Relaxed structures from a DFT study of O on C's site at the Si core of the Frank partial of vacancy type in SiC (P63mc)

They can include metastable forms and reference structures, such as a clean host or a free molecule. Learned potentials proposed many of the starting structures, and made any amorphous part.

The defect in the perfect supercell (C383OSi384), relaxed in r2SCAN:
768
Lattice="15.992 -20.1532 0 15.992 20.1532 0 0 0 12.3107" pbc="T T T"
C 17.764 -15.743 0.002
C 21.319 -13.234 0.001
Si 21.322 -10.079 -0.001
C 10.663 -8.188 -0.001
Si 7.112 -7.563 0.001
Si 12.44 -7.558 -0.001
C 7.116 -5.668 0.003
C 12.441 -5.663 0
Si 5.342 -5.05 0.005
Si 10.666 -5.041 0.001
Si 15.994 -5.039 -0.001
C 5.347 -3.161 0.008
C 10.666 -3.152 0.002
C 15.993 -3.151 -0.001
Si 3.572 -2.549 0.003
Si 8.891 -2.522 0.004
Si 14.217 -2.52 0.001
C 3.55 -0.652 0.023
C 8.889 -0.627 0.004
C 14.216 -0.625 0.001
Si 5.339 -0.01 0.012
Si 10.665 -0.002 0.002
Si 15.992 -0.001 0
C 5.324 1.877 0.005
C 10.662 1.887 0.002
C 15.991 1.888 0
Si 7.105 2.514 0.005
Si 12.438 2.519 0.001
C 7.103 4.409 0.003
C 12.437 4.414 0.001
Si 5.324 5.028 0.002
Si 10.66 5.037 0.001
Si 15.991 5.038 0
C 10.66 6.926 0
C 15.991 6.927 0
Si 8.883 7.556 0
Si 14.214 7.558 0.001
Si 19.545 7.556 0
C 8.884 9.451 0
C 14.215 9.453 0.001
C 19.546 9.45 0.001
Si 10.661 10.076 0
Si 15.992 10.076 0.002
Si 21.324 10.071 -0.001
C 10.662 11.965 0
C 15.993 11.965 0.004
C 21.327 11.958 0
Si 12.438 12.597 0.001
Si 17.77 12.592 0.003
C 12.438 14.491 0
C 17.773 14.488 0.008
Si 16 15.126 0.019
C 16.013 17.05 0.048
Si 14.205 17.658 0.004
Si 31.828 0.121 0.069
Si 15.096 -17.61 1.518
C 15.091 -15.72 1.533
Si 13.318 -15.107 1.531
Si 18.65 -15.118 1.536
C 13.322 -13.22 1.533
C 18.655 -13.229 1.537
Si 11.546 -12.593 1.534
Si 16.878 -12.596 1.534
C 11.548 -10.699 1.536
C 16.88 -10.701 1.536
C 22.21 -10.704 1.538
Si 7.997 -10.08 1.538
Si 13.326 -10.077 1.536
Si 18.657 -10.079 1.537
C 7.999 -8.192 1.54
C 13.328 -8.188 1.538
C 18.658 -8.19 1.537
C 23.988 -8.19 1.538
Si 9.776 -7.56 1.539
Si 15.105 -7.558 1.537
Si 20.435 -7.559 1.537
Si 25.765 -7.558 1.538
C 9.779 -5.665 1.54
C 15.106 -5.663 1.538
C 20.435 -5.664 1.537
C 25.765 -5.663 1.537
Si 8.004 -5.044 1.542
Si 13.33 -5.04 1.539
Si 18.658 -5.04 1.537
Si 23.988 -5.039 1.537
C 8.007 -3.155 1.544
C 13.33 -3.151 1.54
C 18.657 -3.151 1.537
C 23.987 -3.151 1.535
C 29.314 -3.152 1.535
Si 6.234 -2.527 1.548
Si 11.554 -2.52 1.541
Si 16.881 -2.52 1.538
Si 22.21 -2.52 1.536
Si 27.535 -2.516 1.535
C 6.234 -0.631 1.55
C 11.552 -0.625 1.542
C 16.88 -0.625 1.538
C 22.206 -0.625 1.536
C 27.516 -0.622 1.532
Si 8.007 -0.004 1.544
Si 13.328 -0.001 1.54
Si 18.656 -0.001 1.537
Si 23.982 -0.001 1.534
Si 29.288 -0.002 1.518
C 2.63 1.821 1.545
C 7.998 1.885 1.542
C 13.326 1.888 1.54
C 18.655 1.888 1.537
C 23.983 1.888 1.533
C 29.313 1.891 1.526
Si 4.432 2.494 1.544
Si 9.774 2.518 1.541
Si 15.103 2.519 1.539
Si 20.432 2.519 1.536
Si 25.76 2.52 1.531
C 4.43 4.393 1.54
C 9.772 4.413 1.54
C 15.102 4.414 1.539
C 20.432 4.413 1.536
C 25.761 4.415 1.532
Si 7.994 5.036 1.54
Si 13.326 5.038 1.539
Si 18.656 5.037 1.537
Si 23.985 5.037 1.534
C 7.995 6.924 1.539
C 13.326 6.926 1.539
C 18.656 6.926 1.538
C 23.986 6.926 1.536
Si 6.217 7.553 1.538
Si 11.549 7.557 1.539
Si 16.879 7.557 1.539
Si 22.21 7.555 1.538
C 22.211 9.45 1.539
C 11.549 9.452 1.539
C 16.88 9.452 1.54
Si 7.995 10.074 1.538
Si 13.326 10.076 1.54
Si 18.658 10.072 1.54
C 13.327 11.965 1.54
C 18.661 11.961 1.542
Si 15.104 12.595 1.542
Si 20.445 12.58 1.542
C 15.104 14.491 1.545
C 20.458 14.467 1.545
Si 13.324 15.115 1.538
Si 18.688 15.071 1.546
C 2.726 -3.211 1.551
Si 2.791 -0.058 1.602
Si 16.965 17.514 1.601
O 1.348 -0.991 1.962
Si 31.957 0.017 2.913
C 15.996 -18.254 3.05
C 30.197 -0.643 3.043
Si 17.762 -17.64 3.082
C 17.766 -15.746 3.072
Si 15.987 -15.114 3.07
C 10.659 -13.226 3.073
C 15.992 -13.225 3.073
C 21.32 -13.234 3.075
Si 14.214 -12.595 3.072
Si 19.544 -12.599 3.075
C 8.884 -10.702 3.077
C 14.215 -10.7 3.075
C 19.546 -10.704 3.075
Si 10.661 -10.078 3.076
Si 15.992 -10.078 3.075
Si 21.322 -10.079 3.076
C 10.663 -8.189 3.078
C 15.993 -8.189 3.076
C 21.323 -8.191 3.076
Si 7.113 -7.564 3.081
Si 12.44 -7.558 3.077
Si 17.77 -7.559 3.076
Si 23.1 -7.559 3.076
C 7.119 -5.671 3.083
C 12.442 -5.664 3.078
C 17.77 -5.664 3.076
C 23.1 -5.664 3.076
Si 5.346 -5.052 3.086
Si 10.666 -5.041 3.08
Si 15.994 -5.04 3.077
Si 21.323 -5.04 3.076
Si 26.653 -5.039 3.076
C 5.357 -3.165 3.091
C 10.668 -3.152 3.081
C 15.993 -3.151 3.077
C 21.322 -3.151 3.075
C 26.651 -3.151 3.075
Si 3.592 -2.539 3.101
Si 8.893 -2.522 3.084
Si 14.217 -2.52 3.079
Si 19.545 -2.52 3.076
Si 24.874 -2.519 3.075
C 3.64 -0.638 3.129
C 8.891 -0.627 3.085
C 14.216 -0.625 3.079
C 19.543 -0.625 3.076
C 24.868 -0.625 3.074
Si 5.383 -0.003 3.109
Si 10.666 -0.002 3.082
Si 15.992 -0.001 3.077
Si 21.319 -0.001 3.075
Si 26.643 0 3.071
C 5.337 1.883 3.084
C 10.662 1.887 3.08
C 15.991 1.888 3.077
C 21.319 1.888 3.074
C 26.648 1.889 3.069
Si 7.112 2.52 3.081
Si 12.439 2.519 3.079
Si 17.767 2.519 3.076
Si 23.096 2.519 3.072
Si 28.427 2.52 3.065
C 7.107 4.412 3.079
C 12.437 4.414 3.078
C 17.767 4.414 3.076
C 23.096 4.414 3.073
C 28.425 4.415 3.069
Si 5.326 5.029 3.078
Si 10.661 5.037 3.079
Si 15.991 5.037 3.078
Si 21.32 5.037 3.075
Si 26.65 5.038 3.071
C 10.66 6.926 3.078
C 15.991 6.926 3.078
C 21.321 6.925 3.076
Si 8.883 7.556 3.078
Si 14.214 7.557 3.078
Si 19.545 7.556 3.078
Si 24.875 7.556 3.075
C 8.884 9.451 3.077
C 14.214 9.452 3.079
C 19.546 9.45 3.079
Si 10.661 10.075 3.078
Si 15.991 10.074 3.08
Si 21.324 10.07 3.08
C 10.661 11.964 3.077
C 15.992 11.963 3.081
C 21.328 11.957 3.083
Si 12.438 12.596 3.079
Si 17.772 12.587 3.084
C 12.439 14.49 3.078
C 17.775 14.48 3.084
Si 15.993 15.097 3.089
C 15.997 16.988 3.089
Si 14.213 17.626 3.067
Si 15.107 -17.642 4.6
C 15.1 -15.742 4.607
Si 13.324 -15.116 4.607
Si 18.655 -15.119 4.614
C 13.325 -13.227 4.611
C 18.656 -13.23 4.613
Si 11.549 -12.596 4.612
Si 16.879 -12.596 4.612
C 11.55 -10.701 4.614
C 16.881 -10.701 4.613
C 22.21 -10.704 4.615
Si 7.997 -10.08 4.617
Si 13.327 -10.077 4.614
Si 18.657 -10.079 4.614
C 7.999 -8.192 4.619
C 13.328 -8.189 4.615
C 18.658 -8.19 4.615
C 23.988 -8.19 4.615
Si 9.776 -7.56 4.618
Si 15.105 -7.558 4.615
Si 20.435 -7.559 4.615
Si 25.765 -7.558 4.616
C 9.779 -5.665 4.619
C 15.106 -5.663 4.616
C 20.435 -5.664 4.614
C 25.765 -5.663 4.615
Si 8.004 -5.043 4.622
Si 13.33 -5.04 4.617
Si 18.658 -5.04 4.615
Si 23.988 -5.04 4.614
C 2.67 -3.15 4.622
C 8.008 -3.155 4.625
C 13.33 -3.151 4.618
C 18.657 -3.151 4.615
C 23.987 -3.151 4.613
C 29.323 -3.151 4.613
Si 6.236 -2.525 4.631
Si 11.554 -2.52 4.62
Si 16.881 -2.52 4.616
Si 22.21 -2.52 4.614
Si 27.543 -2.518 4.611
C 0.871 -0.604 4.563
C 6.248 -0.63 4.643
C 11.553 -0.625 4.621
C 16.879 -0.625 4.616
C 22.206 -0.625 4.613
C 27.543 -0.624 4.604
Si 2.663 -0.005 4.623
Si 8.013 -0.002 4.631
Si 13.328 -0.001 4.619
Si 18.655 -0.001 4.614
Si 23.983 -0.001 4.612
Si 29.327 -0.005 4.597
C 2.667 1.885 4.617
C 7.999 1.887 4.621
C 13.326 1.888 4.618
C 18.655 1.888 4.614
C 23.984 1.888 4.611
C 29.32 1.885 4.599
Si 4.442 2.515 4.621
Si 9.775 2.519 4.62
Si 15.103 2.519 4.617
Si 20.431 2.519 4.613
Si 25.761 2.52 4.608
C 4.441 4.409 4.618
C 9.772 4.414 4.618
C 15.102 4.414 4.617
C 20.431 4.414 4.614
C 25.761 4.414 4.609
Si 7.995 5.037 4.618
Si 13.326 5.038 4.617
Si 18.655 5.037 4.615
Si 23.985 5.037 4.612
C 7.995 6.925 4.617
C 13.325 6.927 4.617
C 18.655 6.926 4.617
C 23.986 6.926 4.614
Si 6.217 7.553 4.615
Si 11.549 7.557 4.617
Si 16.879 7.557 4.617
Si 22.21 7.555 4.616
C 22.212 9.449 4.618
C 11.549 9.452 4.617
C 16.88 9.452 4.619
Si 7.995 10.074 4.616
Si 13.326 10.076 4.618
Si 18.658 10.073 4.619
C 13.327 11.965 4.618
C 18.66 11.961 4.622
Si 15.104 12.593 4.622
Si 20.437 12.591 4.62
C 15.105 14.488 4.625
C 20.439 14.487 4.621
Si 13.327 15.114 4.618
Si 18.661 15.112 4.623
Si 16.884 17.654 4.62
C 15.991 -18.263 6.143
Si 15.988 -15.117 6.146
C 15.991 -13.227 6.149
Si 14.214 -12.595 6.149
C 24.874 -0.624 6.148
C 30.207 -0.623 6.141
Si 0.001 0.003 6.13
Si 26.652 0 6.144
C 26.65 1.889 6.144
Si 23.095 2.519 6.149
Si 28.429 2.518 6.14
C 23.095 4.414 6.15
C 28.427 4.414 6.144
Si 26.65 5.037 6.147
Si 17.767 -17.636 6.154
C 17.767 -15.741 6.152
C 10.66 -13.227 6.151
C 21.321 -13.23 6.154
Si 19.544 -12.598 6.153
C 8.885 -10.702 6.155
C 14.215 -10.7 6.152
C 19.546 -10.703 6.153
Si 10.662 -10.078 6.154
Si 15.992 -10.077 6.152
Si 21.322 -10.08 6.154
C 10.663 -8.189 6.156
C 15.993 -8.188 6.153
C 21.323 -8.191 6.154
Si 7.11 -7.559 6.157
Si 12.44 -7.558 6.155
Si 17.77 -7.558 6.154
Si 23.1 -7.559 6.154
C 7.111 -5.664 6.159
C 12.442 -5.663 6.156
C 17.77 -5.664 6.154
C 23.1 -5.664 6.153
Si 5.334 -5.041 6.161
Si 10.666 -5.04 6.158
Si 15.994 -5.04 6.154
Si 21.323 -5.04 6.153
Si 26.654 -5.038 6.154
C 5.334 -3.152 6.163
C 10.667 -3.152 6.16
C 15.993 -3.151 6.155
C 21.322 -3.152 6.152
C 26.655 -3.15 6.151
Si 3.556 -2.519 6.166
Si 8.892 -2.521 6.163
Si 14.217 -2.52 6.156
Si 19.545 -2.52 6.153
Si 24.876 -2.519 6.151
C 3.551 -0.625 6.169
C 8.894 -0.626 6.168
C 14.216 -0.625 6.157
C 19.542 -0.625 6.153
Si 5.332 -0.003 6.167
Si 10.667 -0.001 6.162
Si 15.992 -0.001 6.155
Si 21.318 -0.001 6.151
C 5.33 1.885 6.161
C 10.662 1.888 6.159
C 15.991 1.888 6.155
C 21.318 1.888 6.151
Si 7.107 2.517 6.159
Si 12.438 2.519 6.157
Si 17.767 2.519 6.154
C 7.106 4.412 6.157
C 12.437 4.414 6.156
C 17.767 4.414 6.154
Si 5.329 5.035 6.156
Si 10.66 5.037 6.157
Si 15.991 5.038 6.155
Si 21.32 5.037 6.152
C 10.66 6.926 6.156
C 15.991 6.927 6.156
C 21.32 6.926 6.154
Si 8.883 7.556 6.156
Si 14.214 7.558 6.156
Si 19.544 7.556 6.155
Si 24.875 7.556 6.152
C 8.884 9.451 6.155
C 14.215 9.453 6.157
C 19.546 9.451 6.158
Si 10.661 10.076 6.156
Si 15.992 10.076 6.158
Si 21.323 10.074 6.157
C 10.662 11.964 6.155
C 15.993 11.966 6.16
C 21.324 11.963 6.159
Si 12.439 12.597 6.157
Si 17.77 12.596 6.159
C 12.44 14.492 6.157
C 17.771 14.491 6.161
Si 15.996 15.121 6.162
C 15.998 17.011 6.16
Si 14.218 17.638 6.153
Si 15.1 -17.632 7.68
C 15.099 -15.736 7.683
Si 13.322 -15.114 7.684
Si 18.654 -15.117 7.693
C 13.325 -13.225 7.688
C 18.656 -13.228 7.691
Si 11.548 -12.595 7.689
Si 16.879 -12.593 7.687
C 11.55 -10.7 7.692
C 16.881 -10.699 7.69
C 22.211 -10.703 7.693
Si 7.996 -10.078 7.694
Si 13.327 -10.077 7.691
Si 18.657 -10.078 7.691
C 7.997 -8.189 7.695
C 13.328 -8.188 7.693
C 18.658 -8.189 7.692
C 23.989 -8.19 7.693
Si 9.775 -7.558 7.694
Si 15.105 -7.558 7.692
Si 20.435 -7.559 7.692
Si 25.765 -7.557 7.694
C 9.775 -5.663 7.696
C 15.106 -5.663 7.693
C 20.435 -5.664 7.692
C 25.766 -5.663 7.693
Si 7.999 -5.04 7.698
Si 13.33 -5.039 7.694
Si 18.658 -5.04 7.692
Si 23.988 -5.04 7.692
C 7.998 -3.151 7.7
C 13.33 -3.151 7.695
C 18.657 -3.151 7.692
C 23.987 -3.151 7.689
C 2.665 -3.149 7.703
C 29.321 -3.146 7.693
Si 6.22 -2.521 7.703
Si 11.555 -2.52 7.698
Si 16.881 -2.52 7.693
Si 22.21 -2.52 7.69
Si 27.542 -2.516 7.689
C 0.88 -0.616 7.699
C 6.215 -0.626 7.708
C 11.554 -0.625 7.7
C 16.879 -0.625 7.694
C 22.205 -0.625 7.688
C 27.538 -0.622 7.683
Si 2.657 0 7.708
Si 7.995 -0.002 7.703
Si 13.329 -0.001 7.697
Si 18.655 -0.001 7.692
Si 23.98 -0.001 7.684
Si 29.317 0.003 7.68
C 2.662 1.889 7.698
C 7.994 1.886 7.699
C 13.326 1.888 7.696
C 18.655 1.888 7.692
C 23.982 1.888 7.685
C 29.313 1.892 7.68
Si 4.438 2.517 7.698
Si 9.772 2.518 7.697
Si 15.103 2.519 7.694
Si 20.431 2.519 7.691
Si 25.759 2.521 7.682
C 4.44 4.412 7.695
C 9.771 4.413 7.696
C 15.102 4.414 7.694
C 20.431 4.414 7.691
C 25.759 4.416 7.685
Si 7.994 5.036 7.696
Si 13.325 5.038 7.695
Si 18.655 5.037 7.693
Si 23.984 5.038 7.688
C 7.995 6.925 7.695
C 13.326 6.927 7.695
C 18.655 6.926 7.694
C 23.985 6.926 7.691
Si 6.217 7.555 7.694
Si 11.549 7.558 7.695
Si 16.879 7.558 7.695
Si 22.209 7.557 7.693
C 11.55 9.453 7.695
C 16.88 9.454 7.697
C 22.211 9.451 7.695
Si 7.995 10.075 7.694
Si 13.327 10.078 7.695
Si 18.657 10.076 7.696
C 13.328 11.968 7.696
C 18.658 11.965 7.698
Si 15.105 12.601 7.699
Si 20.435 12.595 7.697
C 15.107 14.499 7.702
C 20.436 14.49 7.699
Si 13.328 15.119 7.696
Si 18.659 15.117 7.7
Si 16.88 17.645 7.705
C 15.983 -18.255 9.221
Si 17.76 -17.633 9.234
C 17.763 -15.737 9.232
Si 15.985 -15.104 9.22
C 10.657 -13.224 9.228
C 15.991 -13.218 9.224
C 21.32 -13.23 9.233
Si 14.212 -12.592 9.227
Si 19.543 -12.598 9.231
C 8.884 -10.701 9.232
C 14.215 -10.698 9.229
C 19.545 -10.703 9.231
Si 10.661 -10.077 9.231
Si 15.992 -10.077 9.229
Si 21.322 -10.08 9.232
C 10.663 -8.188 9.232
C 15.993 -8.188 9.231
C 21.323 -8.19 9.232
Si 7.109 -7.559 9.235
Si 12.44 -7.557 9.232
Si 17.77 -7.558 9.231
Si 23.1 -7.559 9.232
C 7.109 -5.664 9.236
C 12.441 -5.663 9.233
C 17.77 -5.664 9.231
C 23.1 -5.664 9.231
Si 5.332 -5.04 9.238
Si 10.665 -5.04 9.234
Si 15.994 -5.04 9.232
Si 21.323 -5.04 9.231
Si 26.654 -5.037 9.231
C 5.33 -3.151 9.241
C 10.665 -3.151 9.236
C 15.994 -3.151 9.233
C 21.322 -3.151 9.23
C 26.653 -3.15 9.228
Si 3.551 -2.518 9.243
Si 8.888 -2.521 9.237
Si 14.218 -2.52 9.234
Si 19.546 -2.52 9.231
Si 24.874 -2.518 9.227
C 8.885 -0.626 9.24
C 14.217 -0.625 9.235
C 19.543 -0.625 9.23
C 24.862 -0.624 9.221
C 30.196 -0.618 9.223
Si 5.321 -0.003 9.246
Si 10.663 -0.002 9.237
Si 15.992 -0.001 9.233
Si 21.319 -0.001 9.228
Si 26.635 0.002 9.215
C 5.326 1.885 9.24
C 10.66 1.887 9.236
C 15.991 1.888 9.233
C 21.319 1.888 9.229
C 26.642 1.891 9.219
Si 7.104 2.516 9.237
Si 12.438 2.519 9.235
Si 17.767 2.519 9.232
Si 23.096 2.519 9.226
Si 28.417 2.526 9.216
C 7.105 4.411 9.235
C 12.437 4.414 9.234
C 17.767 4.414 9.232
C 23.096 4.414 9.227
C 28.421 4.42 9.22
Si 5.327 5.034 9.234
Si 10.66 5.037 9.235
Si 15.991 5.038 9.233
Si 21.32 5.037 9.23
Si 26.647 5.04 9.224
C 10.66 6.926 9.234
C 15.991 6.927 9.234
C 21.321 6.926 9.231
Si 8.883 7.556 9.234
Si 14.214 7.559 9.234
Si 19.544 7.557 9.233
Si 24.874 7.558 9.229
C 8.884 9.451 9.233
C 14.215 9.454 9.234
C 19.546 9.452 9.234
Si 10.661 10.077 9.233
Si 15.991 10.079 9.236
Si 21.323 10.075 9.234
C 10.662 11.965 9.233
C 15.992 11.97 9.238
C 21.324 11.964 9.235
Si 12.439 12.599 9.234
Si 17.77 12.598 9.237
C 12.441 14.493 9.235
C 17.77 14.493 9.239
Si 15.996 15.128 9.243
Si 14.214 17.643 9.235
C 3.538 -0.624 9.258
Si 31.972 0.011 9.259
C 15.996 17.019 9.253
Si 15.08 -17.596 10.737
C 15.086 -15.708 10.747
C 27.507 -0.619 10.748
Si 29.278 0.01 10.74
Si 13.315 -15.101 10.758
Si 18.652 -15.119 10.772
C 13.319 -13.216 10.765
C 18.655 -13.229 10.77
Si 11.545 -12.591 10.767
Si 16.878 -12.594 10.767
C 11.548 -10.697 10.769
C 16.88 -10.7 10.768
C 22.21 -10.705 10.771
Si 7.996 -10.079 10.771
Si 13.326 -10.076 10.769
Si 18.657 -10.078 10.77
C 7.998 -8.19 10.772
C 13.328 -8.188 10.77
C 18.658 -8.19 10.77
C 23.988 -8.19 10.771
Si 9.775 -7.559 10.771
Si 15.105 -7.558 10.77
Si 20.435 -7.559 10.77
Si 25.765 -7.557 10.771
C 9.777 -5.664 10.773
C 15.106 -5.663 10.771
C 20.435 -5.664 10.77
C 25.765 -5.663 10.77
Si 8.001 -5.042 10.774
Si 13.329 -5.039 10.772
Si 18.659 -5.04 10.77
Si 23.988 -5.039 10.769
C 8.002 -3.153 10.776
C 13.329 -3.151 10.773
C 18.658 -3.151 10.77
C 23.986 -3.15 10.767
C 2.663 -3.148 10.783
C 29.322 -3.146 10.774
Si 6.226 -2.525 10.777
Si 11.553 -2.52 10.774
Si 16.881 -2.52 10.771
Si 22.209 -2.519 10.768
Si 27.538 -2.512 10.766
C 0.855 -0.595 10.841
C 6.217 -0.63 10.782
C 11.552 -0.625 10.774
C 16.88 -0.625 10.771
C 22.205 -0.625 10.767
Si 2.637 0.001 10.802
Si 7.997 -0.003 10.778
Si 13.328 -0.001 10.773
Si 18.656 -0.001 10.77
Si 23.98 -0.001 10.764
C 2.657 1.886 10.78
C 7.993 1.885 10.777
C 13.326 1.888 10.773
C 18.655 1.888 10.77
C 23.983 1.888 10.765
C 29.3 1.901 10.75
Si 4.434 2.514 10.776
Si 9.771 2.518 10.775
Si 15.103 2.519 10.772
Si 20.432 2.519 10.768
Si 25.759 2.521 10.762
C 4.438 4.409 10.773
C 9.77 4.412 10.774
C 15.102 4.414 10.772
C 20.432 4.413 10.769
C 25.761 4.416 10.764
Si 7.993 5.035 10.774
Si 13.325 5.038 10.772
Si 18.656 5.037 10.77
Si 23.985 5.037 10.767
C 7.994 6.924 10.773
C 13.326 6.927 10.772
C 18.656 6.926 10.771
C 23.985 6.926 10.768
Si 6.217 7.553 10.772
Si 11.549 7.558 10.772
Si 16.879 7.558 10.772
Si 22.21 7.556 10.77
C 22.211 9.45 10.771
C 11.55 9.454 10.772
C 16.88 9.453 10.773
Si 7.995 10.074 10.771
Si 13.328 10.079 10.773
Si 18.657 10.075 10.773
C 13.329 11.969 10.774
C 18.658 11.964 10.774
Si 15.106 12.604 10.779
Si 20.436 12.593 10.775
C 15.11 14.507 10.786
C 20.436 14.489 10.778
Si 13.327 15.122 10.775
Si 18.658 15.114 10.777
Si 16.879 17.667 10.8
C 15.949 -18.167 12.259
Si 17.741 -17.64 12.305
Si 15.981 -15.114 12.299
C 10.658 -13.224 12.306
C 15.99 -13.224 12.304
Si 14.212 -12.593 12.305
Si 19.543 -12.599 12.309
C 8.884 -10.701 12.309
C 14.214 -10.698 12.307
C 19.545 -10.703 12.309
Si 10.661 -10.076 12.309
Si 15.992 -10.077 12.308
C 15.993 -8.188 12.309
C 21.323 -8.191 12.309
Si 17.77 -7.558 12.309
Si 23.1 -7.559 12.309
C 17.77 -5.663 12.309
C 23.1 -5.664 12.308
Si 21.323 -5.04 12.308
Si 26.652 -5.037 12.309
C 21.322 -3.151 12.308
C 26.651 -3.149 12.306
Si 19.546 -2.52 12.309
Si 24.873 -2.518 12.306
C 19.543 -0.625 12.309
C 24.865 -0.624 12.303
C 30.104 -0.618 12.267
Si 21.319 -0.001 12.307
Si 26.639 0.001 12.298
C 21.319 1.888 12.307
C 26.646 1.891 12.301
Si 17.767 2.519 12.309
Si 23.096 2.519 12.305
Si 28.423 2.525 12.297
C 17.767 4.414 12.309
C 23.097 4.414 12.306
C 28.425 4.421 12.301
Si 21.32 5.037 12.308
Si 26.649 5.04 12.303
C 21.321 6.925 12.309
Si 24.874 7.557 12.308
